{"compound": "O site occupied by F in a stack of amorphous Al2O3 between two TaN(001) contacts with an extra 4.8 O per nm²", "system": "2.1 Å from the outermost electrode layer at interface 1, site with 2 Al + 1 Ta nearest neighbours, areal density 8.0×10¹³ cm⁻²", "method": "hybrid DFT (HSE06)", "remark": "one site in one model; not checked against measurements", "defect formation energy for electrons exchanged with the electrode Fermi level, with respect to F2 and O2 molecules [eV]": -0.29}
{"compound": "amorphous Si3N4 with 4.3×10¹⁴ cm⁻² NH2 and 4.3×10¹⁴ cm⁻² NH", "system": "reaction [C5H9O2]* + HfCl4 → Cl* + [C5H9O2]HfCl3 at a full inhibitor layer of pivalic acid (bound by tBuCOOH + NH2* → C5H9O2* + NH3; 3.4 per nm²), less one molecule per cell,, 1.16 nm² supercell", "method": "HSE06-D3(BJ)//r2SCAN+rVV10", "remark": "not checked against measurements; an unconfirmed saddle; its edge-sharing tetrahedra may be unusually reactive; one patch of a glass that a learned potential made; the slab has a lower form", "energy of the transition state with respect to the separated reactants [eV]": 0.50, "Ea from the adsorbed state [eV]": 1.97}
{"compound": "gaseous HfCl(OMe)3", "system": "name: chlorotrimethoxohafnium", "method": "ωB97X-D3(BJ)", "Hirshfeld partial charge on hafnium [e]": 0.82, "Hirshfeld partial charge on chlorine [e]": -0.26, "q_Hirshfeld per OCH₃ ligand [e]": -0.19}
{"compound": "interstitial H near the interface of amorphous SiO2 on amorphous InGaZnO4 (model 2)", "system": "0.4 Å into the amorphous SiO2 from interface 2, bonded to 1 O at charge +1, bonded to 1 Zn at charge -1", "method": "hybrid DFT (HSE06)", "remark": "one site in one model; the H stays a proton, with its electrons on the stack's own atoms; this method missed its lab check", "isotropic HFCC (67Zn) of the atom with the largest spin population, charge state 0 [MHz]": 925.4}
{"compound": "bare Rh(111)", "system": "Cl atom (in Cl2Si; bonded to Si) of reacted SiH2Cl2 (split into Cl2Si (on Rh) and 2 × H (on Rh)), coverage 1.01 per nm²", "method": "RPBE ΔSCF on r2SCAN+rVV10 geometries", "remark": "not checked against measurements; other products may be lower", "Cl 2p3/2 CLS vs. Si-bonded Cl in gas-phase SiH2Cl2 (WF of the adsorbate-free surface added) [eV]": -2.44}
{"compound": "Si-for-Mo substitution at the (211) twin boundary in C11b MoSi2", "system": "in place of an molybdenum atom 1.1 Å from the boundary plane, one antisite atom per 0.85 nm²", "method": "DFT (r2SCAN)", "remark": "not checked against measurements; the antisite atom relaxes over 1 Å off that site", "ΔE_seg from a substitutional site in bulk MoSi2 (negative = attractive) [eV]": -2.65}
{"compound": "free-standing HfO2 slab (parent phase: polar orthorhombic Pca21, orientation: (010), cation layers: 12)", "system": "bare slab, polar direction along c", "method": "PBEsol on r2SCAN+rVV10 geometries", "remark": "not checked against measurements", "surface energy (mean of both faces) [J m⁻²]": 1.92, "ΔE vs. bulk monoclinic (P21/c) [meV per cation]": 322.1, "total energy of the corresponding bulk phase relative to the bulk m-phase (P21/c) [meV per cation]": 60.0, "abs(E_vac(top face) − E_vac(bottom face)) [eV]": 0.00}
{"compound": "wurtzite Zn0.67Mg0.33O with Li on 8.33% of the cation sites and compensating vacancies on 4.17% of the O sites", "system": "stress-free, one quasi-random Zn28Mg16Li4O46 cell", "method": "DFT (r2SCAN)", "remark": "not checked against measurements", "c-axis longitudinal acoustic velocity with piezoelectric stiffening [km s⁻¹]": 6.61}
{"compound": "free-standing rutile (P42/mnm) SnO2(110) slab with 8 cation layers", "system": "pristine surface", "method": "r2SCAN+rVV10", "remark": "not checked against measurements; the k-mesh can miss a band edge", "ionisation potential averaged over the two faces [eV]": 7.75, "electron affinity averaged over both surfaces [eV]": 6.45, "calculated Eg (counting any surface states) [eV]": 1.31}
{"compound": "bare Mo(110) surface", "system": "reaction Mo(PhEt)2 → C16H19Mo* + H* (by C-H scission; Mo(PhEt)2 = bis(ethylbenzene)molybdenum) at a full inhibitor layer of butylphosphonic acid (bound by BuPO3H2 → PC4H10O3* + ½ H2; 5.9 per nm²), less one molecule per cell,, supercell area 1.54 nm², p_gas = 10 Pa", "method": "transition-state theory on rev-vdW-DF2//r2SCAN+rVV10", "remark": "not checked against measurements; a structure isn't fully relaxed; from a constrained structure, not a true saddle; the reference layer relaxed to a lower form; with estimated vibrations", "Ea(from adsorbed state, 250 °C) in the Arrhenius rate law [eV]": 4.89, "log10(k/s⁻¹) from the adsorbed state at 250 °C": -34.6, "log10 of the reactive sticking probability at 250 °C": -49.7}
{"compound": "hydrogen-free a-SiOC containing 9 at.% carbon (Si42C10O64 cell)", "system": "one CH4 molecule, at rest in the lowest-energy site of one cell, centered 3.35 Å from the nearest atom of the pristine glass, shortest contact H–O 3.01 Å", "method": "r2SCAN+rVV10", "remark": "the glass is a bond-switching model", "highest harmonic frequency from the guest-only partial Hessian [cm^-1]": 3120, "harmonic vibrational frequency of the guest's 2nd highest mode with the glass atoms frozen [cm^-1]": 3120, "3rd highest harmonic normal-mode frequency of the gas species with the glass network fixed [cm^-1]": 3110, "harmonic vibrational frequency of the guest's 4th highest mode with the glass atoms frozen [cm^-1]": 3000, "harmonic vibrational frequency of the guest's 5th highest mode with the glass atoms frozen [cm^-1]": 1540, "harmonic vibrational frequency of the guest's 6th highest mode with the glass atoms frozen [cm^-1]": 1540}
{"compound": "gaseous MoO(Si(OSiH3)3)Cl3", "method": "ωB97X-D3(BJ)", "remark": "a species has a lower, rearranged form", "total dipole moment [D]": 1.27}
{"compound": "Pd on Pt's site beside a vacancy of Se in free-standing monolayer 1T-PtSe2", "method": "r2SCAN+rVV10 + spin-orbit coupling", "remark": "such values missed their lab check", "(+/0) charge transition level above the VBM [eV]": -0.13, "(+/0) charge transition level below the CBM [eV]": 1.52, "charge-state transition energy E(+1/0) on the absolute vacuum scale [eV]": -5.88, "(0/-) charge transition level above the VBM [eV]": 1.17, "(0/-) charge transition level below the CBM [eV]": 0.22, "charge-state transition energy E(0/-1) on the absolute vacuum scale [eV]": -4.58}
{"compound": "Re(0001) with 3.8 Br per nm² on its terrace", "system": "etch step *ReBr + *Br → ReBr2(g) (the Re is an adatom, and takes Br from the terrace), 1.05 nm² cell", "method": "transition-state theory on r2SCAN+rVV10", "remark": "not checked against measurements; a higher saddle may lie on the way; the products lie above the transition state", "base-10 logarithm of the rate constant over the barrier, in s⁻¹, at 25 °C": 4.8, "base-10 logarithm of the rate constant over the barrier, in s⁻¹, at 250 °C": 8.1, "base-10 logarithm of the rate constant over the barrier, in s⁻¹, at 600 °C": 9.9}
{"compound": "low-density amorphous structure of InGaZnO4 at 5.24 grams per cubic centimetre", "system": "In atom (bonded to 5 O; 3.09 Å from the defect) at interstitial H (charge +1; as a hydroxyl; nearest metals Zn at 2.4 Å, In at 2.6 Å, In at 2.9 Å, In at 3.1 Å and Ga at 3.2 Å)", "method": "LAK on r2SCAN geometries", "remark": "such values missed their lab check, which had only other elements; a learned potential made the glass", "¹¹⁵In quadrupolar coupling constant C_Q [MHz]": 226}
{"compound": "pair of neutral Ir and Au atoms in vacuum", "system": "lowest state found, impact parameter b = 0, vs. Ecm", "method": "scalar-relativistic LDA", "remark": "not checked against measurements", "minimum approach distance at an energy of 300 eV [Å]": 1.018, "minimum approach distance at an energy of 1000 eV [Å]": 0.782, "minimum approach distance at an energy of 3000 eV [Å]": 0.591}
{"compound": "clean Ru(0001) surface after uptake of 11.9 Cl atoms/nm²", "system": "0.76 nm² surface cell", "method": "r2SCAN+rVV10", "remark": "from a provisional projection", "back-bond strength as mean ICOHP before modification, Ru–Ru bonds that stay intact at surface Ru bonding to 2 added Cl [eV]": -1.57, "⟨ICOHP⟩ of intact Ru–Ru backbonds, after modification, surface Ru with 2 added Cl [eV]": -1.45}
{"compound": "Sr-doped tetragonal (P42/nmc) ZrO2 with Sr on 3.12% of cation sites and compensating vacancies on 1.56% of O sites", "system": "on a (001) polar-phase template at -3% epitaxial strain, in its own energetically favored orientation, one Zr31SrO63 quasirandom configuration", "method": "HSE06 on r2SCAN+rVV10 geometries", "remark": "the same calculation in r2SCAN+rVV10 missed its lab check", "total energy relative to the ferroelectric orthorhombic (Pca2_1) film [meV per formula unit]": -6.7}
{"compound": "HF adsorbed on hydroxylated α-Al2O3(1-102), with 4.1 terminal OH and 4.1 bridging OH per nm²", "system": "coverage 0.82 per nm², reacted: split into F (on Al) and H (on O), 1 F-H bond opened", "method": "ωB97M-V//r2SCAN+rVV10", "remark": "not checked against measurements", "reactive adsorption energy from the gas (negative if exothermic) [eV]": -2.54}
{"compound": "hexagonal lanthanum oxide", "space_group": "P-3m1", "system": "interstitial Ru atom", "method": "hybrid DFT (HSE06)", "remark": "a lower state may be missing; less sure for a partly filled d or f shell; r2SCAN misplaces the host's 4f levels; the host's gap may be too narrow; this method missed its lab check", "(+/0) charge transition level above the VBM [eV]": 3.83, "(+/0) charge transition level below the CBM [eV]": 1.45}
{"compound": "silicon (Si)", "space_group": "Fd-3m", "system": "positive (interstitial-type) Frank partial with an W interstitial, Burgers vector 1/3⟨111⟩, line along ⟨110⟩, fault plane (111), core structure: 5/7 ring, with every atom fourfold, one defect per 15.4 Å of line", "method": "dielectric-dependent r2SCAN hybrid on r2SCAN geometries", "remark": "the same calculation in r2SCAN missed its lab check", "dislocation binding energy of the defect with charge 0, positive if attractive [eV]": 1.28}
{"compound": "Si atom dissolved interstitially in amorphous Ta75Si25", "system": "starting positions at the largest voids, after relaxation, mean over sites", "method": "DFT (r2SCAN)", "remark": "a learned potential made the glass", "electrons lost by Si at the lowest-barrier hop's transition state (Bader analysis) [e]": -0.92, "Bader volume of Si at the saddle point of the lowest-barrier hop [Å³]": 16.4, "Si magnetic moment at the saddle point of the easiest hop [μB]": 0.0, "closest-atom distance from Si at the transition state of the lowest-barrier diffusion hop [Å]": 2.39}
{"compound": "the gas-phase reaction GaBr3 + HF → GaFBr2 + HBr", "method": "r2SCAN-D4//PBE0-D3(BJ)", "remark": "not checked against measurements; the saddle lies below the separated products; the barrier from the reactants' complex may be much higher", "single-step enthalpy barrier at 298 K from separated reactants [kJ mol⁻¹]": 4.8}
{"compound": "clean Ge(001)-2×1, with its top layer of P", "system": "reaction 2 P (top layer) → P2(g) + a dimer vacancy (desorption of a group V dimer) at the two atoms of one dimer (bare P and bare P), 2.56 nm² cell", "method": "r2SCAN+rVV10", "remark": "for the first to leave a perfect terrace", "zero-point vibrational energy (ZPVE) correction to the reaction energy for forming the separated products [eV]": -0.06}